DFT results

Ag2CoGeSe4 (space group Pmn21) by optB88-vdW (remark: not the ground state; doubtful: it includes the strain energy of another functional's geometry) -> ΔH_f -0.10 eV atom⁻¹
Cr2AuSe4 (space group Fd-3m) by HSE06 -> ΔH_f -0.61 eV atom⁻¹